DFT results

* dissociation SiH₄* → SiH₃* + H* on the mixed Ru/Si-terminated RuSi(110) surface (CsCl structure) precovered with 16.5 Ru atoms per nm², 0.97 nm² of surface per periodic cell: optB88-vdW//rev-vdW-DF2 (remark: the same calculation in rev-vdW-DF2 missed its lab check on clean surfaces' barriers; the program warned about an electronic state; no saddle, as the path falls straight to the products; a reactant or product has no intact minimum; further bonds break past the saddle) energy of the proposed path's top above the separately adsorbed products 0.21 eV, energy of the proposed path's top relative to the gas-phase reactant -2.46 eV
* dissociation of adsorbed Al(CH₃)₂ into adsorbed Al(CH₃) and CH₃ on mixed Al/Co-terminated CoAl(110) precovered with 14.3 aluminum atoms per nm², 0.91 nm² of surface per periodic cell: rev-vdW-DF2 (remark: this method missed its lab check on clean surfaces' barriers; no saddle, as the path falls straight to the products; the top lies below the separated reactants or products) energy of the proposed path's top above the separately adsorbed products 0.98 eV
* dissociation of adsorbed H₂O₂ into 2 OH* on Mo(110) precovered with 2.3 EtCp nm⁻², 1.75 nm² of surface per periodic cell: RPBE//rev-vdW-DF2 (remark: no saddle, as the path falls straight to the products) energy of the proposed path's top above the separately adsorbed products 4.92 eV
* SiH₂I₂* → SiHI₂* + H* on Co-precovered, Si-terminated CoSi₂(111) (5.4 Co/nm²), 1.12 nm² of surface per periodic cell: RPBE//rev-vdW-DF2 (remark: no saddle was found on the path; the top lies below the separated reactants or products) energy of the proposed path's top above the separately adsorbed products 0.60 eV, energy of the proposed path's top relative to the gas-phase reactant -1.66 eV
* SiH₃SiH₂–H bond-breaking step Si₂H₆* → SiH₃SiH₂* + H* on Si-terminated NbSi₂(101̄2) with 7.8 CH₃O nm⁻² preadsorbed, 1.53 nm² of surface per periodic cell: RPBE//rev-vdW-DF2 (remark: the surface itself rearranges; an adsorbed state may be short-lived; the barrier may be far too high, as the top wasn't joined to the reactant; no saddle, as the path falls straight to the products) energy of the proposed path's top above the separately adsorbed products 0.34 eV
* the reaction SiH2I2* → SiH2I* + I* on Si-terminated C54-TiSi2(111) precovered with 3.9 (Cp) per nm², 1.82 nm² cell: optB88-vdW//rev-vdW-DF2 (remark: the same calculation in rev-vdW-DF2 missed its lab check on clean surfaces' barriers; the surface itself rearranges; the layer has a lower arrangement that the search missed; the barrier may be far too high, as the top wasn't joined to the reactant; no saddle, as the path falls straight to the products) energy of the proposed path's top above the separately adsorbed products 0.94 eV
* surface reaction O₃(ads) → O₂(ads) + O(ads) on Ir(111) precovered with 1.2 ethylcyclopentadienyl groups per nm², 1.61 nm² of surface per periodic cell: optB88-vdW//rev-vdW-DF2 (remark: the same calculation in rev-vdW-DF2 missed its lab check on clean surfaces' barriers; no saddle, as the path falls straight to the products) energy of the proposed path's top above the separately adsorbed products 2.11 eV, energy of the proposed path's top relative to the gas-phase reactant -3.02 eV
* SiH₂Cl₂* → SiHCl₂* + H* on Br-precovered, Si-terminated TaSi₂(101̄2) (7.9 Br/nm²), 1.53 nm² of surface per periodic cell: RPBE//rev-vdW-DF2 (remark: the surface itself rearranges; the layer rearranges into a higher form than its reference, and a lower one may exist; the layer has a lower arrangement that the search missed; may include a further rebuilding of the surface; the barrier may be far too high, as the top wasn't joined to the reactant; no saddle, as the path falls straight to the products) energy of the proposed path's top above the separately adsorbed products 1.21 eV